r2SCAN run on cesium scandium tungsten oxide CsScW2O8 (P-3m1) finished: formation energy = -2.71 eV atom⁻¹
r2SCAN+rVV10 run on strontium oxide SrO2 (I4/mmm) finished: formation energy = -2.16 eV atom⁻¹; vs experiment: formation enthalpy -641.42 kJ/mol (298 K)
r2SCAN+rVV10 run on ZnAl2Se3S (R-3m) finished: formation energy = -1.01 eV atom⁻¹
r2SCAN run on intermetallic ZrAl4 (Cmmm) finished: formation energy = -0.36 eV atom⁻¹
PBEsol run on LaPtAgPbSn (P4/nmm) finished: formation energy = -0.60 eV atom⁻¹
PBE run on intermetallic LiBaPt (P6_3/mmc) finished: formation energy = -0.57 eV atom⁻¹
r2SCAN+rVV10 run on PbSnO4 (P2/c) finished: formation energy = -1.48 eV atom⁻¹
r2SCAN run on bismuth iridium tungsten oxide BiIrWO6 (P312) finished: formation energy = -1.53 eV atom⁻¹
r2SCAN run on CdSiO3 (R-3) finished: formation energy = -2.21 eV atom⁻¹; vs experiment: CdSiO3 (monoclinic, P21/c): formation enthalpy -1189 kJ/mol (298 K)
r2SCAN run on K3SbO4 (P2/c) finished: formation energy = -1.70 eV atom⁻¹
LDA run on protactinium iridium boride PaIr3B2 (P6/mmm) finished: formation energy = -0.64 eV atom⁻¹
r2SCAN+rVV10 run on intermetallic CaThIr (Cmcm) finished: formation energy = -0.67 eV atom⁻¹
PBE run on yttrium boride YB6 (Pm-3m) finished: formation energy = -0.41 eV atom⁻¹
r2SCAN+rVV10 run on 2H delafossite CuInO2 finished: formation energy = -1.36 eV atom⁻¹
r2SCAN run on tin tantalum selenide SnTaSe2 (P-6m2) finished: formation energy = -0.68 eV atom⁻¹
r2SCAN run on intermetallic LuIrIn (P-62m) finished: formation energy = -0.78 eV atom⁻¹